Computed values

With PBEsol, we obtain for orthorhombic ordered LaSb0.2P0.8 [Immm, No. 71] an average DOS within approximately ±0.2 eV of the Fermi level of 0.159 states/eV per atom, a Hill shear modulus of 41.60 GPa, a Young's modulus E in the Hill approximation of 104.7 GPa, a Poisson's ratio ν_H in the Hill approximation of 0.258, a longitudinal sound velocity v_l (polycrystalline) of 4.785 km/s and a polycrystalline transverse sound velocity of 2.733 km/s.
With TM, we obtain for AlNbO4 [Cmmm] (-1% biaxial strain in the (100) plane) a strain energy E_s of 4.189 meV/atom and an avg. in-plane stress (+ = tension) of -6.443 GPa.
Calculations on monoclinic Sc2ZrPdPt2 [C2/c, No. 15] with r2SCAN yield an average DOS within approximately ±0.4 eV of the Fermi level of 0.487 states/eV per atom and a maximum phonon frequency at Γ (simulation cell) of 233.1 cm⁻¹.
With PBEsol on HSE06 bands with spin–orbit coupling, we obtain for cubic LiHfPtAl [F-43m, No. 216] an electron mobility (directional average, 300 K) of 23.12 cm² V⁻¹ s⁻¹ and an orientation-averaged mobility of holes at room temperature of 45.29 cm² V⁻¹ s⁻¹.
Calculations on trigonal BeZnSeTe [P3m1, No. 156] (at 1 gigapascals) with DD-RSH-CAM yield a calculated energy band gap of 2.66 eV.
Calculations on CN [Pnnm] with B3LYP yield a calculated energy band gap of 5.76 eV.
With PET-OMat-S (machine-learned potential), we obtain for La3FeGe [P4mm] a mean atomic volume of 28.0 Å3/atom.
With N12, we obtain for Li2BaSrAs2 [P-3m1] a calculated energy band gap of 0.64 eV.
Calculations on monoclinic Y2InCu3O6 [C2/m, No. 12] (at 8 gigapascals) with PBEsol (remark: without LO-TO splitting) yield an ω_max(Γ) of 711 cm⁻¹.
With PBEsol, we obtain for trigonal RbKPtC2 [P3m1, No. 156] a mean atomic volume of 24.6 Å3/atom.
With PBEsol, we obtain for Sr2Cu2Al [Immm] a longitudinal sound velocity v_l (polycrystalline) of 3.619 km/s, a polycrystalline transverse sound velocity of 2.014 km/s and a Debye temperature (elastic) of 231.8 K.
With PBEsol, we obtain for Sn3N4 [Pnma] a mean atomic volume of 12.7 Å3/atom.